DFT results

CuMgBa(100) (P4/nmm, tetragonal), slab thickness = 6.5 Å by LDA => D(E) averaged from about 0.2 eV below to about 0.2 eV above E_F 1.105 states/eV per atom